DFT results

compound & space group & system & theory & remark & ΔE$_{sub}$ [eV] \\
\hline
Ga$_3$AlAs$_4$ & P$\bar{4}$2m & Ge at the Ga position (GeGa) (site 2 of 2), doped at 1 in 12, biaxially strained by -1.2% in the (001) plane & MS2 & doubtful: it includes the strain energy of another functional's geometry & 1.56 \\
Au$_2$Ag$_3$Cu$_3$ & P4mm & Pt at the Au position (PtAu) (next to 4 Ag and 8 Cu), 1 out of 8 & PBEsol & - & -0.20 \\
Ga$_3$Al$_2$P$_3$As$_2$ & Cm & Zn at the Ga position (ZnGa) (next to 4 As), 1 out of 9 & PBEsol & - & 0.77 \\
molybdenum rhenium sulfide (Mo3ReS8) & Pmm2 & substitutional Cl impurity at the S site (site 1 of 4), 1 out of 16 & PET-OMAD-S (machine-learned potential) & doubtful: it includes the strain energy of another functional's geometry & 0.81 \\